Calculated properties

[r2SCAN+rVV10 and HSE06] NbI3 (C2/c, monoclinic) (remark: has imaginary modes): electronic permittivity = 6.29, refractive index = 2.51, birefringence = 0.752, reflectance below the gap = 0.185, electronic polarisability = 22.1 Å³ per formula unit, highest polar longitudinal frequency = 212 cm-1
[r2SCAN with independent particles and G0W0's gap] CuN3 (I41/a), on the r2SCAN structure: electronic permittivity = 5.18